lead scandium niobate (P4/mmm) by BEEF-vdW -> ΔE$_{f}$ -2.34 eV/atom
NaAgSeTe2 (C2/c) by DFT (r2SCAN) -> ΔE$_{f}$ -0.32 eV/atom
Zr$_{2}$P$_{2}$S (I4/mmm) by DFT (PBEsol) -> ΔE$_{f}$ -0.91 eV/atom
YMn2Si2 (I4/mmm) by DFT (PBEsol) -> ΔE$_{f}$ -0.67 eV/atom
NbMoAl$_{10}$ (P312) by r2SCAN-L -> ΔE$_{f}$ -0.25 eV/atom
aluminum niobate (Cmmm) by TM -> ΔE$_{f}$ -2.86 eV/atom
HfAuZn4 (P6/mmm) by SevenNet-0 (machine-learned potential) -> ΔE$_{f}$ -0.25 eV/atom
HfIr$_{2}$Zn (P4/mmm) by DFT (r2SCAN) -> ΔE$_{f}$ -0.78 eV/atom
InAlNSb (P3m1) by PET-OMat-S (machine-learned potential) -> ΔE$_{f}$ -0.01 eV/atom
NaAlHfO$_{4}$ (I$\bar{4}$) by TM -> ΔE$_{f}$ -2.85 eV/atom
MgAu$_{2}$Sn (P4/mmm) by DFT (LDA) -> ΔE$_{f}$ -0.32 eV/atom
LaInSb$_{2}$Te$_{6}$ (Imm2) by DFT (PBEsol) -> ΔE$_{f}$ -0.36 eV/atom
MgScAg$_{4}$ (F$\bar{4}$3m) by hybrid DFT (HSE06) -> ΔE$_{f}$ -0.11 eV/atom
D019 WIr3 (P63/mmc) by mBEEF -> ΔE$_{f}$ -0.38 eV/atom
TiTaSnSe$_{6}$ (P3m1) by vdW-DF2 -> ΔE$_{f}$ -0.66 eV/atom
LuIn6GaN8 (P3m1) by PET-OMAD-S (machine-learned potential) -> ΔE$_{f}$ -0.23 eV/atom